| Crystal | Symmetry | Theory | Remark | Result |
|---|---|---|---|---|
| BaFeCoP₂ (barium iron cobalt phosphide) | I-4m2 | MACE-MPA-0 (machine-learned potential) | - | Voigt–Reuss–Hill shear modulus 49.18 GPa; Young's modulus E in the Hill approximation 125.8 GPa; C11 185.5 GPa; C12 57.99 GPa; C13 71.28 GPa; C33 107.8 GPa |
| Sn₆SiS₄O₄ | F-43m | r2SCAN+rVV10 | doubtful: the cell and its end members may not have kept one structure | formation energy referenced to the F-43m phases of Sn₆SiO₈ and Sn₆SiS₈ 73.18 meV/atom |
| intermetallic Ti₂Pt | I4/mmm | MACE-MPA-0 (machine-learned potential) | - | atomic volume 15.9 A^3/atom |
| Cs₄Na₂PAs | P-6m2 | PET-OMAD-S (machine-learned potential) | - | atomic volume 37.5 A^3/atom |